Simulation summary

crystal, symmetry, theory, phononic thermal conductivity κ_ph parallel to the crystallographic a axis at room temperature from the BTE at the r2SCAN level [W m-1 K-1], BTE-calculated b-direction phonon thermal conductivity κ_ph at room temperature in r2SCAN [W m-1 K-1], "κ_ph ∥ c (300 K, BTE, r2SCAN) [W m-1 K-1]", "κ-weighted median phonon MFP (r2SCAN, BTE, 300 K) [nm]", "isotope-pure κ_ph at room temperature, averaged over directions (BTE, r2SCAN) [W m-1 K-1]", fractional four-phonon contribution to the inverse lifetime of heat-carrying phonons at room temperature from Boltzmann transport theory at the r2SCAN level [%]
ThSiO4, I41/amd, r2SCAN meta-GGA, 14.17, 14.17, 17.77, 92.7, 15.41, 4.1
Mg2HgZn2Se5, I-4m2, r2SCAN meta-GGA, 3.39, 3.39, 1.31, 15.7, 2.80, 22.0
Bi4O7, P-1, r2SCAN+rVV10, 1.32, 1.06, 1.64, 12.8, 1.34, 19.2
Lu4Zr3O12, P-1, r2SCAN meta-GGA, 4.74, 5.43, 4.35, 55.1, 4.93, 7.6
Ga4Sb3P, P-43m, r2SCAN+rVV10, 22.63, 22.63, 22.63, 322.1, 23.08, 12.3
Cu2CdSiTe2S2, C2, r2SCAN meta-GGA, 3.59, 3.90, 3.86, 137.2, 3.80, 13.3
MgZn3Te4, I-42m, r2SCAN+rVV10, 13.15, 13.15, 12.75, 403.4, 13.41, 21.0
half-Heusler LiMgSb, F-43m, r2SCAN meta-GGA, 10.70, 10.70, 10.70, 117.9, 10.86, 8.6